Computed values

With PBE, we obtain for monoclinic SnPbSTe (Pm) ((1,1) superlattice) an average Pb nearest-neighbor distance of 2.800 Å and an average Sn nearest-neighbor distance of 2.750 Å.